{"formula": "ScAgSn", "sg": "P63mc", "case": "In substituting for Sn, 1 in 12", "xc": "HSE06", "density of states within about 0.4 eV of the Fermi level [states/eV per atom]": 0.163}
{"formula": "bcc Fe", "sg": "Im-3m", "case": "Be substituting for Fe, 1 in 32", "xc": "PBEsol+DMFT", "largest lasting moment of a d shell in the paramagnet [μB]": 1.959, "largest instantaneous moment of a d shell [μB]": 2.453}